First-principles data

Within RPBE//rev-vdW-DF2, CH₃C on Ni-terminated delta-Ni₂Si(100), cell setting b < a < c (lateral cell area: 1.05 nm²) (remark: not checked against measurements) is found to have a mean reaction energy per adsorbate for forming the adlayer from CH₄(g) and H₂(g), at 1.0 nm⁻² of 2.81 eV, a mean reaction energy per adsorbate for forming the adlayer from CH₄(g) and H₂(g), at 1.9 nm⁻² of 2.88 eV, a mean reaction energy per adsorbate for forming the adlayer from CH₄(g) and H₂(g), at 2.9 nm⁻² of 2.98 eV and a mean reaction energy per adsorbate for forming the adlayer from CH₄(g) and H₂(g), at 9.6 nm⁻² of 3.48 eV. One impact of a neutral 35 eV Ar atom on monolayer of MoS2 (incident along the normal, aimed at a point 0.1 Å from the middle of the widest gap between the top atoms, on a line that passes 1.73 Å from S at the top and 1.87 Å from S at the top, slab at 0 K, depths below the host's highest atom, negative above it) was studied in r2SCAN molecular dynamics (remark: one trajectory, not a mean), where its potential energy gain after 37.4 fs equals 20.24 eV, its potential energy gain after 70.7 fs equals 23.75 eV, its potential energy gain after 159.7 fs equals 25.62 eV, its potential energy gain after 198 fs equals 14.77 eV, its potential energy gain after 217.9 fs equals 14.53 eV and its potential energy gain after 259.9 fs equals 14.28 eV. monoclinic Hf₀.₅Zr₀.₅O₂, space group P21/c, doped with yttrium (6.25% of cation sites) and containing 1.56% compensating oxygen vacancies (epitaxially strained to the (111) plane of the polar phase at +2% biaxial strain, in its own lowest-energy orientation, single Hf₁₅Zr₁₅Y₂O₆₃ SQS) was studied in DFT (LDA) (remark: not checked against measurements), where its shortest edge length of the pseudo-cubic unit cell equals 4.933 Å, its second-longest pseudocubic lattice parameter equals 5.079 Å and its longest edge of the pseudocubic cell equals 5.287 Å. Within PBEsol on r2SCAN geometries, Mo on W's site in amorphous W50Si20N30 (mean over sites) (remark: not checked against measurements; a learned potential made the glass) is found to have a substitutional energy with respect to bulk molybdenum and bulk tungsten of -0.28 eV. Within B2GP-PLYP-D3(BJ)//ωB97X-D3(BJ), the gas-phase ion-pair formation e⁻ + TaF5(NMe3) → TaF4(NMe3)⁺ + F⁻ + e⁻ (remark: not checked against measurements) is found to have a thermochemical threshold at 0 K of 8.99 eV. SiCl₃I(ads) on CoSi₂(111) with Si termination was studied in RPBE//rev-vdW-DF2 (remark: the same calculation in rev-vdW-DF2 missed its lab check), where its adsorbate binding energy (negative = attractive) equals 0.26 eV and its E_f (vs. HCl(g), SiH₄(g), HI(g), H₂(g)) equals -2.36 eV. The band of the Si-H stretch of SiH bonded to three Si (2 modes per cell) at the reacting site after the step SiH3CH3(g) → SiH2CH3* + H* (at two bonded surface atoms (bare Si and bare Si)) on otherwise H-covered Si(110) (1.3 nm² cell) was studied in r2SCAN+rVV10 (remark: the product may have lower forms), where its minimum harmonic wavenumber among the band's modes equals 2135 cm-1 and its harmonic vibrational frequency of the band's highest mode equals 2145 cm-1. The reaction O-H* + Hf(NMe2)4 → O-Hf(NMe2)3* + HNMe2 (Hf(NMe2)4 = tetrakis(dimethylamido)hafnium) at a full inhibitor layer of trimethoxy(propyl)silane (bound by Si(nPr)(OMe)3 + H* → SiC5H13O2* + CH4O; 2.0 per nm²) on amorphous TiO2 with 4.1 OH per nm² (1.46 nm² cell) was studied in optB88-vdW//r2SCAN+rVV10 (remark: not checked against measurements; from a constrained structure, not a true saddle; one patch of a glass that a learned potential made; other bonds change too; the top may be a constrained point on the way into the layer), where its saddle-point energy relative to the isolated reactants equals -0.62 eV, its energy barrier with respect to the adsorbed state equals 0.61 eV and its ΔETS, inhibited minus uninhibited surface, each at its best site equals 1.55 eV. the gas-phase ion-pair formation e⁻ + YHEt2 → YEt2⁺ + H⁻ + e⁻ was studied in CCSD(T)//ωB97X-D3(BJ) (remark: not checked against measurements), where its thermochemical threshold at 0 K equals 7.58 eV. Within rev-vdW-DF2, hydrogen atom transfer from adsorbed AlH(N(CH₃)₂) to the Mo(110) surface leaving adsorbed Al(N(CH₃)₂) (remark: this method puts whole depositions too far uphill; a bond is so stretched that an adsorbate may be little more than its pieces) is found to have an energy change of the surface reaction, each species adsorbed on its own of -0.24 eV. Within a collision-limit estimate on r2SCAN-D4//PBE0-D3(BJ), the gas-phase reaction Rh(C5Me5)(chd) → Rh(C5Me5) + chd (chd: 1,3-cyclohexadiene) (remark: not checked against measurements) is found to have a log₁₀ of the upper-bound high-pressure-limit rate coefficient in s⁻¹ at 200 °C of -19.3, a log₁₀ of the upper-bound high-pressure-limit rate coefficient in s⁻¹ at 300 °C of -12.3 and a log₁₀ of the upper-bound high-pressure-limit rate coefficient in s⁻¹ at 400 °C of -7.4. Within LAK on r2SCAN geometries, an In atom (bonded to 6 O at 2.11 to 2.37 Å) in amorphous phase of In-Ga-Zn-O with 3:1:1 cation stoichiometry (defect-free quenched configuration #4) (remark: such values missed their lab check, which had only other elements; a learned potential made the glass) is found to have a quadrupole coupling constant C_Q of ¹¹⁵In of 162 MHz. gaseous OsH (name: osmium monohydride) was studied in CCSD(T)//ωB97X-D3(BJ) (remark: not checked against measurements), where its vertical ionization potential equals 8.14 eV and its adiabatic ionization energy equals 8.14 eV. Within r2SCAN-D4//ωB97X-D3(BJ), Co(CH₂CHCH₂)(CO)₃ + SiH₂Cl₂ → CoCl(CO)₃ + SiH₂ClCH₂CHCH₂ (gas-phase ligand exchange) (remark: not checked against measurements; part of the path wasn't followed, so the barrier may be higher) is found to have an enthalpy of activation at 298 K (singlet pathway, from separated reactants) of 163.4 kJ mol⁻¹. Within DFT-PBEsol, the anatase polymorph of TiO₂ with 1 O-site vacancy and substitution of 1 Ti by Zn per 8 formula units (lowest-energy ordering found, mechanically free, monoclinic Cm, ideal anatase axes chosen so that a ≤ b) (remark: not checked against measurements) is found to have a unit cell parameter a of 3.694 Å, a cell parameter along the b axis of 3.882 Å, a c lattice parameter of 9.941 Å, a V/Z of 35.63 Å3 and a maximum deviation of the cell angles from 90° of 1.3 °. polar orthorhombic (Pca21) ZrO2 with Sr on 3.12% of the cation sites and compensating vacancies on 1.56% of the O sites ((001) film at -3% biaxial strain, one quasi-random Zr31SrO63 cell, single domain, axis 1 the long one and 3 along the polarization as counted from fluorite) was studied in DFT-PBEsol (remark: not checked against measurements), where its stiffness tensor element c44 equals 83 GPa, its stiffness tensor element c55 equals 90 GPa and its stiffness tensor element c66 equals 130 GPa. Within PBEsol ΔSCF on r2SCAN+rVV10 geometries, an N atom (in a molecule with no bond to the surface; bonded to C and N; accepting an H bond from O) of intact adsorbed 1,2,4-triazole on amorphous SiO2 with 4.1 OH per nm² (coverage 0.69 per nm²) (remark: not checked against measurements; one small patch, and a learned potential made the glass; the surface is metastable, as it has a lower form) is found to have a core-level N 1s binding-energy shift (relative to N bonded to C and N in gaseous triazole) of 0.16 eV. Within LAK + Boltzmann transport with a constant mean free path, V₂HfH₄ [I4₁/a, no. 88] (r²SCAN geometry) (remark: the same calculation in r2SCAN missed its lab check) is found to have a nH(295 K) from the magnitude of the mean Hall coefficient of 8.61 ×10²² cm⁻³ and a 295 K Hall mobility per nm of MFP of 0.511 cm²/Vs. Within r2SCAN+rVV10, layered hexagonal phase of GaN with a gadolinium cation fraction of 8.33%, constrained to stay flat (Ga₄₄Gd₄N₄₈ SQS supercell, one configuration, coherent with wurtzite (0001) at +1% biaxial strain) is found to have a cell volume per cation of 23.18 Å3, a c/a lattice parameter ratio of 1.534 and an average in-plane stress (positive = tensile, negative = compressive) of -12.0 GPa. Within scalar-relativistic r2SCAN, a neutral Mg atom interacting with a neutral Cl atom in vacuum (lowest unrestricted SCF solution located) is found to have a total spin squared ⟨S²⟩ at an interatomic distance of 0.125 Å of 0.75, a total spin squared ⟨S²⟩ at an interatomic distance of 0.15 Å of 0.75, a total spin squared ⟨S²⟩ at an interatomic distance of 0.2 Å of 0.75, a total spin squared ⟨S²⟩ at an interatomic distance of 0.25 Å of 0.75, a total spin squared ⟨S²⟩ at an interatomic distance of 0.3 Å of 3.75 and a total spin squared ⟨S²⟩ at an interatomic distance of 0.35 Å of 3.76. Within r2SCAN ΔSCF on HSE06 geometries, an N atom (bonded to 1 H at 1.01 Å and 3 Ga at 1.95 Å; bonded to the added H; 3.7 Å into the Al0.25Ga0.75N from the interface at the Ga face (0001) of GaN) at interstitial H (charge +1; 2.7 Å into the Al0.25Ga0.75N from the interface at the Ga face (0001) of GaN) in a stack of coherent epitaxial film of Al₀.₂₅Ga₀.₇₅N on the (0001) surface of GaN (remark: atoms' shifts narrowly missed their lab check; one small model of the interface; the alloy is an ordered stand-in) is found to have a N 1s binding energy shift with respect to the same atom without the defect of 1.27 eV. Within optB88-vdW//rev-vdW-DF2, the dissociation of adsorbed SiHCl to adsorbed SiCl and H on Sc/Si-terminated ScSi(010) (unit cell with c < a < b) (remark: not checked against measurements; a bond is so stretched that an adsorbate may be little more than its pieces) is found to have an energy change of the surface reaction, each species adsorbed on its own of -0.81 eV. breaking of the Si–O bond in the SiO₂ model compound Si(OSiH₃)(OH)₂-OSiH₃ by HF combined with ethanoic acid under aqueous conditions (1 M pre-complexed etchant, +3 explicit H2O, associative route) was studied in LC-ωPBE-D3(BJ)/SMD//B3LYP-D4 (remark: this method missed its lab check; the change with temperature is unreliable), where its log10(k_Eyring/s⁻¹) per bond at 80 °C with 1 mol/L pre-associated etchant equals 2.4. A freestanding 0.75 nm thick membrane with (101) surface orientation, made of Mo₂N [I4₁/amd, no. 141] (atomic layers: 12, termination: Mo on both faces, as-cut spacing to next Mo/N layer: 0.94 Å) was studied in RPBE on rescaled r2SCAN geometries, where its DOS at EF equals 0.769 states/(eV atom). Within rev-vdW-DF2, the reaction Ta(cyclo[CCHCHCHCH])(CO)4* → Ta(CO)4* + cyclo[CCHCHCHCH]* on Al-terminated Al3Ta(110) (remark: this method missed its lab check) is found to have an activation energy (Ea) relative to the adsorbed reactant state of 0.33 eV. Within r2SCAN+rVV10, tetragonal (P42/nmc) ZrO2 with Al on 12.5% of the cation sites and compensating vacancies on 3.12% of the O sites, with the dopants filling adjacent cation planes in turn, normal to the polar phase's a axis (variable-cell relaxation to zero stress, Zr₂₈Al₄O₆₂ supercell) (remark: this method missed its lab check) is found to have an average clamped static dielectric constant of 35.0, a lowest principal static dielectric constant at constant strain of 18.9, a second-largest principal static permittivity at constant strain of 40.3 and a largest principal static εr at constant strain of 45.7. the TS2 structure on the Si–O cleavage pathway of Si(OSiH₃)(OH)₂-OSiH₃ (a molecular model of SiO₂) reacting with HF in water (1 further explicit water, etchant at 1 mol/L, associative path; at this point: 2 H transfers) was studied in ωB97M-V/SMD//B3LYP-D4, where its WBI(Si–O_leaving) equals 0.54, its q_IAO(central Si) equals 1.91 e and its leaving O atom charge (IAO) equals -1.02 e. wurtzite AlN co-doped with Mg (16.7% of cation sites) and Ti (16.7% of cation sites) (film orientation (0001), +1% biaxial strain, single quasi-random Al₃₂Mg₈Ti₈N₄₈ supercell, mono-domain) was studied in r2SCAN+rVV10 (remark: this method missed its lab check), where its d33,f (clamped film, out-of-plane) equals 9.84 pm/V. dissociative ionization of gaseous Hf(SiH₃)₄ by electron impact to give Hf(SiH₃)₃ + SiH₃⁺ + 2 e⁻ was studied in r2SCAN-D4//ωB97X-D3(BJ) (remark: not checked against measurements), where its thermochemical threshold at 0 K equals 10.82 eV. Within DFT-HSE06, the vacancy-vacancy pair (V_{O}–V_{Ti}) in antiferrodistortive TiSrO₃ (charge -1, spin 1/2, on the O site with 4 Sr and 2 Ti at a mean 2.49 Å, about C1 symmetry, nucleus: O with 1 Ti at 2.00 Å and 4 Sr at 2.49 to 3.06 Å, with the most spin) (remark: this charge is never the stable one; some of the distortion may be the host's own) is found to have an isotropic hyperfine interaction with the oxygen-17 nucleus of -37.8 MHz, an electron–nuclear dipolar coupling constant T for ¹⁷O (A∥ = A_iso + 2T) of -114 MHz, a CQ(¹⁷O) of -13.3 MHz, a η of 0.15, a net unpaired spin inside the atomic Voronoi polyhedron of 0.764 electrons and a s-projected spin magnetization within the atom's PAW sphere of 0.010 electrons. Within RPBE//rev-vdW-DF2, the reaction CH3CN* + O* → CH2CN* + OH* on Ni(111) is found to have an Ea relative to separately adsorbed reactants of 1.34 eV. Within DFT-r2SCAN, a Ga atom (bonded to 4 O; 3.65 Å from the defect) at interstitial H (charge +1; as a hydroxyl; nearest metals Zn at 2.5 Å, Zn at 2.6 Å, Zn at 2.6 Å, Zn at 2.9 Å and Zn at 3.0 Å) in amorphous phase of In-Ga-Zn-O with 1:1:2 cation stoichiometry (remark: such values missed their lab check; a learned potential made the glass; includes a lasting rearrangement of the glass; the sign means little, as η is near 1) is found to have a C_Q (e²qQ/h) of ⁷¹Ga of -12.8 MHz and a quadrupole asymmetry parameter η of 0.97.